Computed values

HSEsol run on NbV3O8 (C2/m) finished: maximum atom-resolved spin moment = 1.118 μB
RPBE run on MgC2 (C2/c) finished: theoretical energy gap = 2.97 eV
PBE run on ordered Cd0.5Zn0.5Se0.75Te0.25 (Pmm2), +1.2% shear strain between [001] and [010] finished: softest optical mode frequency at q = 0 (negative if unstable) = 38.40 cm⁻¹
PBE run on B2 CoAl (Pm-3m), at 15 GPa finished: density of states within about 0.2 eV of the Fermi energy = 0.382 states/eV per atom, average band velocity magnitude at EF = 3.383 10⁵ m/s
PBE run on Au4Ag (R-3m) finished: enthalpy of formation = -0.02 eV atom⁻¹
PET-OMat-S (machine-learned potential) run on TiNb3C2N2 (P3m1), -0.5% biaxial strain in the (0001) plane finished: volume per atom = 11.1 Å³/atom
r²SCAN+rVV10 run on MnP-type PtGe (Pnma), -1% uniaxial strain along [010] finished: density of states within about 0.2 eV of the Fermi energy = 0.238 states/eV per atom
PBEsol run on HfSn2S5Se, ultrathin sheet, -1.2% biaxial strain in its plane finished: ⟨dNN⟩ = 2.543 angstrom, vertical height h between the lowest and highest atoms = 3.128 angstrom, minimum first-shell coordination distance d_min of Sn = 2.535 angstrom, longest Sn–X distance (X = first-shell neighbor) = 2.653 angstrom
PBE run on Hf2Ti2MoN5 (R3m) finished: enthalpy of formation = -1.40 eV atom⁻¹
rSCAN run on HgSiNP (P3m1) finished: volume per atom = 17.3 Å³/atom
PBEsol run on ordered In0.25Ga0.25Al0.5N (P-42m) finished: static relative permittivity = 10.1
PBE run on Hf2NbTa2C5 (Imm2), +2.25% shear strain between [100] and [001] finished: ⟨dNN⟩ = 2.231 angstrom, minimum first-shell coordination distance d_min of C = 2.210 angstrom, longest C–X distance (X = first-shell neighbor) = 2.357 angstrom
r2SCAN run on delafossite CuInO2, +2.25% biaxial strain in the (0001) plane finished: softest optical mode frequency at q = 0 (negative if unstable) = 127.2 cm⁻¹
r2SCAN run on Pb2ZrHfO6 (Pmm2) finished: enthalpy of formation = -2.73 eV atom⁻¹
PBE+D3(BJ) run on TaSe2 (P63/mmc) finished: enthalpy of formation = -0.81 eV atom⁻¹
PBE run on LiMnF3 (Pccn) finished: volume per atom = 11.8 Å³/atom